First-principles data

With ωB97X-D3(BJ), we obtain for the reaction of IrCl(CO)3 with N2H4 to form Ir(NH2NH)(CO)3 and HCl in the gas phase a Ir-N distance (new bond in the first product) of 1.97 Å, a Ir-N Mayer bond order (new bond in the first product) of 0.82, a Hirshfeld charge on the Ir in the first product of 0.01 e, a H-Cl distance (new bond in the second product) of 1.28 Å and a H-Cl Mayer bond order (new bond in the second product) of 0.99.
Calculations on gaseous Ir(Me-amd)3 (Me-amd: N,N'-dimethylacetamidinato) with PBE0-D3(BJ) yield a Ir-N distance (centre to ligand) of 2.060 Å, an intrinsic atomic orbital charge on the central Ir of 0.98 e and a Bader charge on the central Ir of 1.29 e.
Calculations on the gas-phase silylation Ir(Me-amd)(CO)2 + SiH4 → Ir(SiH3)(CO)2 + HMe-amd (HMe-amd: N,N'-dimethylacetamidine, Me-amd: N,N'-dimethylacetamidinate) with ωB97X-D3(BJ) yield a Ir-N distance (reacting bond in the first reactant) of 2.08 Å, a Ir-N Mayer bond order (reacting bond in the first reactant) of 1.02, a Hirshfeld charge on the Ir in the first reactant of 0.06 e, a H-Si distance (reacting bond in the second reactant) of 1.48 Å and a H-Si Mayer bond order (reacting bond in the second reactant) of 0.96.
Calculations on ligand exchange between IrF6 and SiH3N(CH3)2 to give Ir(N(CH3)2)F5 and SiH3F in the gas phase with ωB97X-D3(BJ) (remark: spin-contaminated) yield a Ir-N distance (new bond in the first product) of 1.94 Å, a Ir-N Mayer bond order (new bond in the first product) of 0.92 and a Hirshfeld charge on the Ir in the first product of 0.67 e.